According to r2SCAN, AlRu$_5$W$_2$B$_2$ (space group P4/mbm) has a real part of the relative permittivity at 633 nm of 12 and an Im(ε) at 633 nm of 29.
At the r2SCAN level, RhYSi (space group P2$_1$/c) shows a real part of the relative permittivity at 633 nm of 3.9 and an Im(ε) at 633 nm of 18.